Simulation summary

CaC<sub>2</sub> (space group P-1), initial space group P-1, form 1
functional: PBEsol+D3
remark: doubtful: it includes the strain energy of another functional's geometry
energy relative to the I4/mmm structure: -0.64 meV/atom